Computed values

PBEsol predicts that Rh3PtGa2 (space group P-3m1) has a ΔEf of -0.5 eV atom⁻¹.

HSE06 predicts that SrNiSi (space group P4/nmm) has a ΔEf of -0.5 eV atom⁻¹.